compound, symmetry, system, theory, remark, result
Nb3SiN(110) surface, No. 63, 6.3 Å film, PBEsol+DMFT, -, theoretical band gap 0.00 eV
Zr3GeSi, C2/m, "neutral Zr vacancy (next to 2 Ge and 2 Si), 30-atom cell, from the pure elements", PET-OMat-S (machine-learned potential), -, formation energy 2.79 eV
Cr2W3V3(010) surface, No. 71, 6.4 Å film, GAM, -, work function 4.65 eV
PdPt2Te3Se3, No. 157, -, LDA, doubtful: it includes the strain energy of another functional's geometry, "energy of mixing ΔE_mix (reference states: Pt2PdTe6 and Pt2PdSe6, both in space group P-31m) 8.556 meV per atom"